{"formula": "yttrium aluminum nitride YAlN2", "sg": "P-4m2, No. 115", "xc": "HSE06@PBE", "calculated minimum direct band gap [eV]": 3.649}
{"formula": "monoclinic HfO2", "sg": "P21/c", "xc": "HSE06@PBE", "calculated E_gap [eV]": 5.87, "observed": "band gap 5.7 eV (monoclinic)"}
{"formula": "tantalum lead selenide TaPbSe2", "sg": "P-6m2, No. 187", "xc": "r2SCAN", "calculated E_gap [eV]": 0.00, "observed": "band gap 0 eV (a metal, no gap)"}
{"formula": "gallium aluminum antimonide Ga2AlSb3", "sg": "Pm, No. 6", "case": "-1% [001] uniaxial strain", "xc": "PBEsol", "atomic volume [Å3/atom]": 28.6}
{"formula": "Mn-Fe-Co-Ni compound MnFeCo2Ni4", "sg": "Pmm2, No. 25", "xc": "MEAM (force field)", "arithmetic mean of the Voigt and Reuss shear moduli [GPa]": 80.75, "aggregate Young's modulus Y (VRH) [GPa]": 211.7, "VRH Poisson's ratio": 0.311, "longitudinal sound speed in the polycrystalline material [km/s]": 5.868, "isotropic aggregate V_S [km/s]": 3.073, "Debye temperature (elastic) [K]": 456.7}
{"formula": "Mg2HfZrO6", "sg": "P4/mmm", "xc": "r2SCAN", "remark": "without LO-TO splitting", "highest optical phonon frequency at Γ [cm-1]": 873}
{"formula": "Rb2SeCl3I3", "sg": "R3m", "xc": "HSE06@PBE", "calculated minimum direct band gap [eV]": 2.308}
{"formula": "silver lithium chloride AgLiCl2", "sg": "R-3m, No. 166", "xc": "PBEsol", "atomic volume [Å3/atom]": 18.5}